Computed values

compound & space group & case & theory & remark & result \\
\hline
tetragonal Cu$_2$AlBS$_4$ & No. 82 & - & PBEsol & - & enthalpy of formation -0.6 eV atom⁻¹ \\
tetragonal Ag$_5$Sn$_2$ intermetallic & No. 123 & - & MACE-MPA-0 (machine-learned potential) & - & single-crystal elastic constant C44 26.63 GPa; Voigt-Reuss-Hill Poisson ratio ν$_{VRH}$ 0.430; longitudinal acoustic velocity (polycrystalline average) 2.828 km s⁻¹; polycrystalline transverse sound velocity 0.988 km s⁻¹; Debye characteristic temperature from elastic data 120.8 K \\
cubic cesium sodium iridium oxide Cs$_2$NaIrO$_6$ & No. 225 & - & BLYP & doubtful: it includes the strain energy of another functional's geometry & enthalpy of formation -1.1 eV atom⁻¹ \\
rhombohedral Ga$_3$Al$_2$N$_2$As$_3$ & No. 160 & - & SevenNet-l3i5 (machine-learned potential) & - & cell volume per atom 18 Å^3/atom \\
tetragonal LuCoPO & No. 129 & (001) biaxial strain, ε = -0.75% & HSE06 & - & electronic density of states near the Fermi level (within about 0.2 eV) 0.141 states/eV per atom; spin polarisation near the Fermi level 33.63 %; maximum local spin moment 0.731 Bohr magnetons; energy difference ΔE with respect to the unstrained lattice 1.315 meV/atom; mean in-plane stress (negative in compression) -1.829 GPa \\
delta-Sb$_2$Te & - & (0001) biaxial strain, ε = +3% & r²SCAN+D3(BJ) & - & cell volume per atom 32 Å^3/atom \\
rhombohedral SrIrZnGa intermetallic & No. 160 & - & PET-OMat-S (machine-learned potential) & - & single-crystal elastic constant C44 14.97 GPa; Voigt-Reuss-Hill Poisson ratio ν$_{VRH}$ 0.332; longitudinal acoustic velocity (polycrystalline average) 3.475 km s⁻¹; polycrystalline transverse sound velocity 1.743 km s⁻¹; Debye characteristic temperature from elastic data 204.5 K \\
trigonal InGaPAs & No. 156 & +1.6% biaxial strain parallel to (10$\bar{1}$0), zero out-of-plane strain & GFN1-xTB (tight binding) & - & lowest Γ-point phonon frequency excluding acoustic modes (imaginary reported as negative) 29.04 cm-1 \\
rhombohedral potassium scandium selenide KScSe$_2$ & No. 166 & - & PBEsol & - & calculated minimum vertical band gap 1.945 eV \\
monoclinic Cu$_2$HgSiSTe$_3$ & No. 8 & - & HSE06 & - & calculated electronic band gap 0.9 eV \\
cubic LuCu$_4$In intermetallic & No. 216 & (001) biaxial strain, ε = +2.4% & PET-MAD-S 1.6 (machine-learned potential) & - & lowest Γ-point phonon frequency excluding acoustic modes (imaginary reported as negative) 111.9 cm-1 \\
rhombohedral magnesium cadmium zinc oxide Mg$_2$CdZn$_2$O$_5$ & No. 166 & uniaxial strain ∥ [1$\bar{1}$00]: -0.75% & BEEF-vdW & - & cell volume per atom 11 Å^3/atom \\
Ir5Pt3 & P4/mmm & - & HSE06 & - & electronic density of states near the Fermi level (within about 0.2 eV) 0.965 states/eV per atom \\
ScLaRu2Sn2 & P4mm & - & LDA & - & electronic density of states near the Fermi level (within about 0.2 eV) 0.605 states/eV per atom \\
monoclinic gallium aluminum phosphide GaAlP$_2$ & No. 12 & - & r2SCAN & - & a-axis length 13.09 angstrom; unit-cell edge length b 3.853 angstrom; cell parameter along the c axis 6.672 angstrom; ρ 3.178 g/cc; average nearest-neighbour interatomic distance 2.300 angstrom; lattice angle β of the conventional cell 99.80 degrees \\
MgCd3Ge8 & R-3m & - & r2SCAN & - & enthalpy of formation 0.2 eV atom⁻¹ \\
tetragonal In$_2$BP$_3$ & No. 119 & uniaxial strain ∥ [001]: +1.5% & r2SCAN & - & cell volume per atom 20 Å^3/atom \\
tetragonal potassium indium telluride KInTe$_2$ & No. 119 & - & PBEsol & - & lowest Γ-point phonon frequency excluding acoustic modes (imaginary reported as negative) 50.42 cm-1; mean κ$_{lat}$ (T = 300 K) 1.019 W/m·K; κ$_{lat}$ ⊥ c at 300 K 1.220 W/m·K; c-axis component of the lattice thermal conductivity tensor at 300 K 0.617 W/m·K; mean κ$_{lat}$ of the monoisotopic crystal at T = 300 K 1.024 W/m·K \\
orthorhombic yttrium zinc silicide Y$_2$ZnSi$_2$ & No. 71 & - & PET-MAD-S 1.6 (machine-learned potential) & - & enthalpy of formation -0.7 eV atom⁻¹ \\
TiNiAl & P63/mmc & - & PBEsol & - & B$_0$ 147 GPa \\
tetragonal Hf$_5$W intermetallic & No. 123 & - & HISS & - & single-crystal elastic constant C33 137.8 GPa; single-crystal elastic constant C44 68.40 GPa; Voigt-Reuss-Hill Poisson ratio ν$_{VRH}$ 0.311; longitudinal acoustic velocity (polycrystalline average) 3.681 km s⁻¹; polycrystalline transverse sound velocity 1.926 km s⁻¹; Debye characteristic temperature from elastic data 230.1 K \\
rhombohedral Sc$_2$SeTe & No. 166 & - & HSE12 & - & calculated electronic band gap 0.0 eV \\
tetragonal HfZr$_5$Rh$_4$Cu$_2$ intermetallic & No. 107 & (110) biaxial strain, ε = +1.5% & r2SCAN & - & lowest Γ-point phonon frequency excluding acoustic modes (imaginary reported as negative) 27.71 cm-1 \\
hexagonal lanthanum gold silicide LaAuSi & No. 186 & - & MACE-MPA-0 (machine-learned potential) & doubtful & shear modulus (VRH average) 37.76 GPa; Hill-averaged Young's modulus 95.30 GPa; single-crystal elastic constant C11 140.0 GPa; single-crystal elastic constant C12 46.90 GPa; single-crystal elastic constant C13 42.59 GPa; single-crystal elastic constant C33 80.00 GPa \\
chalcopyrite AgInS2 & I-42d & +1.5% shear strain between [100] and [001] & optB88-vdW & - & energy difference ΔE with respect to the unstrained lattice 0.325 meV/atom; tangential stress 0.277 GPa \\
tetragonal Sn$_2$CuIn intermetallic & No. 123 & - & MACE-MPA-0 (machine-learned potential) & - & single-crystal elastic constant C44 8.29 GPa; Voigt-Reuss-Hill Poisson ratio ν$_{VRH}$ 0.448 \\
hexagonal zirconium palladium silicide Zr$_6$PdSi$_2$ & No. 189 & - & optB88-vdW & - & cell volume per atom 20 Å^3/atom \\
CaCdSn2P4 & I-4 & - & PBEsol & - & single-crystal elastic constant C13 49.56 GPa; single-crystal elastic constant C33 60.19 GPa; single-crystal elastic constant C44 21.98 GPa; Voigt-Reuss-Hill Poisson ratio ν$_{VRH}$ 0.374; longitudinal acoustic velocity (polycrystalline average) 4.396 km s⁻¹; polycrystalline transverse sound velocity 1.972 km s⁻¹ \\
tetragonal LiAgB$_2$Se$_4$ & No. 82 & - & PBEsol & - & conduction-band effective mass 0.57 mₑ \\
orthorhombic AuBiOTe & No. 67 & at p = 4.5 GPa & HSE06 & - & distance from oxygen to the furthest atom in its first coordination sphere 2.341 angstrom; change in cell volume -5.005 % \\
orthorhombic scandium indium aluminum nitride Sc$_2$InAlN$_4$ & No. 65 & - & HSE06 & - & calculated electronic band gap 2.1 eV \\
rhombohedral SrCaMgN$_6$C$_6$O$_6$ & No. 146 & - & HISS & - & calculated electronic band gap 6.5 eV \\